DFT results

With LDA, we obtain for In2RbCsO2 (P1, no. 1) a mean atomic volume of 24.4 Å³/atom.
Calculations on PtNi3Co2Cr2 (Fmmm, no. 69) with HSE06 (remark: doubtful: the cell isn't fully relaxed) yield a net magnetic moment μ of 1.91 μB per atom.
Calculations on the (010) surface of Na2CsF3 (Immm, no. 71) (6.9 Å thick layer) with LDA yield an ionization energy of 6.00 eV.
With r²SCAN+rVV10, we obtain for the (010) surface of VCsSSe2 (P-1, no. 2) (13.1 Å thick layer) an EA of 2.87 eV.
With HISS, we obtain for the (100) surface of AgSrTeF (P4/nmm, no. 129) (10.7 Å thick layer) an ionization energy of 3.89 eV.
With PBEsol, we obtain for magnesium orthostannate (Mg2SnO4) (Cmc21, no. 36) a mean atomic volume of 10.7 Å³/atom.
With PBEsol, we obtain for InY4Se2S (I4/mmm, no. 139) a ΔE_f of -1.57 eV per atom.
With rev-vdW-DF2, we obtain for W substituting for Mo in MoRu4Co3 (Cmm2) (1 in 4) an electronic DOS in a window of about ±0.4 eV centered on the Fermi energy of 1.196 states/eV per atom, a spin polarisation in the vicinity of the Fermi level of -1.26 %, a net μ_spin per cell of 7.235 μB and a max. atomic spin moment m_s of 0.634 μB.
With HSE06, we obtain for Ni8ZrLaB2 (P6/mmm, no. 191) an electronic DOS in a window of about ±0.4 eV centered on the Fermi energy of 0.391 states/eV per atom.
Calculations on the (100) surface of InNiCoSb (P21, no. 4) (14.6 Å thick layer) with r2SCAN yield a surface energy per unit area of 0.56 J/m2.
With RS-DDH, we obtain for S_Se⁰ (site 2 of 2) in In3Se2S (C2/m, no. 12) (calculated in a cell of 36 atoms) a calculated max. energy gap near E_F of 1.714 eV and a calculated gap between the highest occupied and lowest unoccupied levels of 1.714 eV.
With HSE06+D3(BJ), we obtain for a sheet of Bi4Sb2SeTe8 (Cm) (1 layer) a calculated minimum direct band gap of 1.387 eV.